Calculated properties

With rVV10, we obtain for Pb5H10N2Te2 (C2/c) (at 6 GPa) an orientationally averaged effective hole mass (harmonic average) of 0.276 mₑ. Calculations on intermetallic Fe7Mn3 (P3m1) with r²SCAN yield an a-axis length of 2.444 Å, a cell parameter along the c axis of 19.39 Å, a calculated density of 9.202 g/cm3, a mean nearest-neighbour (NN) spacing of 2.388 Å, a shortest Mn nearest-neighbour distance of 2.394 Å and a longest center-to-vertex distance in the Mn coordination polyhedron of 2.458 Å. With r²SCAN, we obtain for AgInTeS (I212121) an a-axis length of 6.082 Å, a unit-cell edge length b of 6.323 Å, a cell parameter along the c axis of 12.03 Å, a calculated density of 5.487 g/cm3, a mean nearest-neighbour (NN) spacing of 2.600 Å and a shortest Te nearest-neighbour distance of 2.777 Å. Calculations on intermetallic Ta7Cu6 (R-3m) (+0.5% biaxial strain in the (0001) plane) with PBEsol yield a mean density of states in a window of roughly ±0.4 eV centred on E_F of 0.773 states/eV per atom, an E_strain of 0.718 meV/atom and an average in-plane stress (tensile positive) of 1.818 GPa. Calculations on TiHf2S3Se3 (R3) with TASK yield an electron band mass of 0.75 mₑ. With MACE-MPA-0 (machine-learned potential), we obtain for Ti3MoCo2Si2Ge (Ima2) a maximum zone-centre phonon frequency ω_max of the modelled cell of 435.6 cm⁻¹ and an energy difference ΔE with respect to the Pm ordered configuration of 0.458 meV/atom. Calculations on LuMnRuGe2 (lutetium manganese ruthenium germanide) (I-4m2) with MACE-MPA-0 (machine-learned potential) yield a G_VRH of 42.87 GPa, a Young's modulus (Voigt–Reuss–Hill average) of 116.2 GPa, an elastic tensor component C11 of 160.0 GPa, an elastic tensor component C12 of 120.3 GPa, an elastic tensor component C13 of 112.0 GPa and an elastic tensor component C33 of 207.9 GPa. With RS-DDH, we obtain for Sr2SbI (R-3m) a computed band gap of 2.16 eV. With PET-OMat-S (machine-learned potential), we obtain for intermetallic BaRh3Zn2 (P6/mmm) (-1.2% biaxial strain in the (0001) plane) an E_strain of 3.034 meV/atom and an average in-plane stress (tensile positive) of -2.213 GPa. With MACE-MPA-0+D3(BJ) (machine-learned potential), we obtain for SrYAuS3 (strontium yttrium gold sulfide) (Cmcm) an atomic volume of 22.0 Å^3/atom. Calculations on C9H3Cl2NO2S (C2/c) (at 1.5 GPa) with rVV10 (remark: doubtful) yield an orientationally averaged effective hole mass (harmonic average) of 4.329 mₑ. Calculations on Ag2Al2STe3 (Pc) (P1 order with 42% unlike pairs) with PBEsol yield an atomic volume of 27.4 Å^3/atom. Calculations on Mn3Se4 (manganese selenide) (P6_3/m) with HSE06 yield a computed band gap of 0.00 eV. Calculations on CoPt4Ni3Si4 (cobalt platinum nickel silicide) (Pm) with PBEsol yield an atomic volume of 12.5 Å^3/atom. With MACE-MPA-0 (machine-learned potential), we obtain for BaLa2O4 (Fd-3m) (remark: without LO-TO splitting) a top zone-centre optical mode of 458 cm⁻¹. With HSE06+D3(BJ), we obtain for C6H8Tl2O4 (P-1) an electron band mass of 0.81 mₑ. With r²SCAN, we obtain for intermetallic RhIn2 (Fmmm) a bulk elastic modulus of 106 GPa. Calculations on intermetallic Ba4RhAg3 (R-3m) with PET-MAD-S 1.6 (machine-learned potential) yield a ΔE_f of -0.24 eV atom⁻¹. With DD-r2SCANH, we obtain for Zn4P6N12O (I-43m) a computed band gap of 5.39 eV. With PBEsol, we obtain for Ti2Al (Cmcm) a ΔE_f of -0.31 eV atom⁻¹. Calculations on Al2B4NAs5 (Cm) with r²SCAN (remark: doubtful: the gap is so narrow that the bands may be inverted) yield an electron band mass of 0.35 mₑ. With MACE-MPA-0 (machine-learned potential), we obtain for Pb4Sn3S2Te5 (Cm) a min. optical phonon freq. at Γ (imag. as negative) of 25.38 cm⁻¹. With r²SCAN, we obtain for Ga2Al5P4As3 (R3m) (+1.5% biaxial strain in the (10-10) plane) an orientationally averaged effective hole mass (harmonic average) of 0.259 mₑ, an E_strain of 5.046 meV/atom and an average in-plane stress (tensile positive) of 2.512 GPa. With HSE06, we obtain for LaBiAl2O6 (P4/mmm) (on the lattice of LaLuAl2O6) a computed minimum vertical band gap of 4.680 eV.